Simulation summary

Crystal, Symmetry, Case, Method, Remark, Result
rhombohedral Ge3AsO4F3, "R3, #146", -, DFT (LDA), doubtful: it includes the strain energy of another functional's geometry, formation energy per atom -1.69 eV per atom
CrInTe4, P2/m, -4.5% uniaxial strain along [010], vdW-DF-cx, -, magnetization M 0.00 μ_B/atom
hexagonal Pd2BiTe, "P-6m2, #187", -, DFT-PBEsol, -, lowest optical phonon frequency at Γ (imaginary shown as negative) 87.64 1/cm
orthorhombic MnCo4MgAl2, "Pmmm, #47", -, DFT-HSE06, doubtful: the cell isn't fully relaxed, volume 13.8 A^3/atom